Calculated properties

| Compound | Symmetry | System | Functional | Remark | Result |
|---|---|---|---|---|---|
| MgGeN2 | P21/c, No. 14 | (010) in-plane biaxial strain of +2%, no out-of-plane cell relaxation | revTPSS | - | strain energy Es 2.627 meV/atom; half-trace of the in-plane stress tensor (compression negative) 5.814 GPa |
| LiBeAs | P4/nmm | +2% uniaxial strain along [100], other dimensions held | PET-OMat-S (machine-learned potential) | - | strain energy Es 2.681 meV/atom; uniaxial stress (tension positive) 2.806 GPa |
| LiBaTeF | P4/nmm, No. 129 | (110) in-plane biaxial strain of -2.4%, no out-of-plane cell relaxation | PET-MAD-S 1.6 (machine-learned potential) | - | strain energy Es 8.103 meV/atom; half-trace of the in-plane stress tensor (compression negative) -2.320 GPa |
| ScLiS2 | R-3m, No. 166 | under biaxial strain of -2% in the (0001) plane | PET-OMAD-S+D3(BJ) (machine-learned potential) | - | strain energy Es 6.436 meV/atom; half-trace of the in-plane stress tensor (compression negative) -3.233 GPa |
| beta-Sn-type InSb | - | (001) in-plane biaxial strain of +1.6%, no out-of-plane cell relaxation | r2SCAN | doubtful | strain energy Es 5.719 meV/atom |
| GaP | R-3m, No. 166 | under biaxial strain of +1% in the (11-20) plane | r2SCAN | - | strain energy Es 2.403 meV/atom; half-trace of the in-plane stress tensor (compression negative) 1.863 GPa |
| cubic CdTe | - | under biaxial strain of -2.4% in the (001) plane | bond-order (force field) | - | strain energy Es 6.077 meV/atom; half-trace of the in-plane stress tensor (compression negative) -1.205 GPa |
| AlV | P-6m2, No. 187 | (0001) in-plane biaxial strain of +4.5%, no out-of-plane cell relaxation | PET-OMat-S (machine-learned potential) | - | strain energy Es 54.95 meV/atom; half-trace of the in-plane stress tensor (compression negative) 11.50 GPa |
| LuGaO3 | P3m1 | -3.6% biaxial strain in the (0001) plane | MACE-MPA-0+D3(BJ) (machine-learned potential) | - | strain energy Es 35.52 meV/atom; half-trace of the in-plane stress tensor (compression negative) -13.74 GPa |
| γ-P3N5 | - | (001) in-plane biaxial strain of -3.6%, no out-of-plane cell relaxation | PET-OMat-S+D3(BJ) (machine-learned potential) | - | strain energy Es 46.27 meV/atom; half-trace of the in-plane stress tensor (compression negative) -24.30 GPa |
| MoS2 | - | sheet, uniaxial Δa/a0 = +1%, with a the shortest lattice vector | r2SCAN | - | strain energy Es 1.043 meV/atom; σ2D (uniaxial, tensile positive) 1.248 N/m |
| CoNiO2 | R-3m, No. 166 | (0001) in-plane biaxial strain of +2.25%, no out-of-plane cell relaxation | MACE-MPA-0 (machine-learned potential) | - | strain energy Es 7.479 meV/atom; half-trace of the in-plane stress tensor (compression negative) 4.322 GPa |
| ordered Si0.125Ge0.875 | P-43m, No. 215 | under biaxial strain of -2% in the (110) plane | GFN1-xTB (tight binding) | - | strain energy Es 8.063 meV/atom; half-trace of the in-plane stress tensor (compression negative) -2.691 GPa |
| AlGaIn2N4 | Cm, No. 8 | under biaxial strain of +0.8% in the (001) plane | GFN1-xTB (tight binding) | - | strain energy Es 0.828 meV/atom; half-trace of the in-plane stress tensor (compression negative) 1.096 GPa |
| Al2MgH8 | - | sheet, ε_biax = +1.5% in plane | PBEsol | - | strain energy Es 0.522 meV/atom; mean normal membrane stress (tension positive) 0.371 N/m |
| Ca2BaPAs | P4mm, No. 99 | under biaxial strain of -1.6% in the (100) plane | PBE | - | strain energy Es 3.646 meV/atom; half-trace of the in-plane stress tensor (compression negative) -0.978 GPa |